With r²SCAN+rVV10, we obtain for a rearranged form of bare monoclinic HfO2(001), after replacing 5.7 O per nm² by S (simulation cell with a 1.05 nm² cross-section parallel to the surface) (remark: a rebuilt layer, which a real surface needn't reach; from a provisional projection) an average Hf-O back-bond ICOHP before surface modification (bonds that stay intact, surface Hf that receives 2 added S) of -4.50 eV and a post-modification mean ICOHP of surviving back bonds to O at surface Hf bonded to 2 added S of -4.54 eV.
With r²SCAN+rVV10, we obtain for rearranged OH-terminated amorphous SiO2 with 1.4 OH/nm² replaced by F (simulation cell with a 1.45 nm² cross-section parallel to the surface) (remark: from a provisional projection; one patch of a glass that a learned potential made) an average Si-O back-bond ICOHP before surface modification (bonds that stay intact, surface Si that receives 1 added F) of -8.81 eV and a post-modification mean ICOHP of surviving back bonds to O at surface Si bonded to 1 added F of -8.96 eV.
With r²SCAN+rVV10, we obtain for Br-substituted a-InGaZnO4 (initially bare, 6.0 O nm⁻² replaced, 2 Br for each) (simulation cell with a 1.16 nm² cross-section parallel to the surface) (remark: a rebuilt layer, which a real surface needn't reach; from a provisional projection; one patch of a glass that a learned potential made) a mean pre-modification ICOHP of the unbroken back bonds to O for a lifted surface Ga atom that binds 2 added Br of -7.53 eV and a bond-averaged ICOHP after modification between a lifted surface Ga bound to 2 added Br and the O neighbours to which it is still back-bonded of -6.40 eV.
With r²SCAN+rVV10, we obtain for initially bare bixbyite In2O3(111), after replacing 10.1 O per nm² by S (1.78 nm² cell) (remark: a rebuilt layer, which a real surface needn't reach; from a provisional projection) an average In-O back-bond ICOHP before surface modification (bonds that stay intact, surface In that receives 1 added S) of -3.41 eV and a post-modification mean ICOHP of surviving back bonds to O at surface In bonded to 1 added S of -3.44 eV.
Calculations on the surface of amorphous Al2O3, initially clean, with HF adsorbed at an areal density of 14.4 nm⁻² (simulation cell with a 1.11 nm² cross-section parallel to the surface) with r²SCAN+rVV10 (remark: a rebuilt layer, which a real surface needn't reach; from a provisional projection; one patch of a glass that a learned potential made; the slab may be too thin) yield a mean pre-modification ICOHP of the unbroken back bonds to O for a lifted surface Al atom that binds 2 added F of -6.52 eV and a bond-averaged ICOHP after modification between a lifted surface Al bound to 2 added F and the O neighbours to which it is still back-bonded of -5.31 eV.
Calculations on the initially clean wurtzite ZnO(10-10) surface after adsorption of 17.9 H atoms per nm² (simulation cell with a 1.34 nm² cross-section parallel to the surface) with r²SCAN+rVV10 (remark: a rebuilt layer, which a real surface needn't reach; from a provisional projection) yield an average Zn-O back-bond ICOHP before surface modification (bonds that stay intact, surface Zn that receives 1 added H) of -2.20 eV and a post-modification mean ICOHP of surviving back bonds to O at surface Zn bonded to 1 added H of -1.97 eV.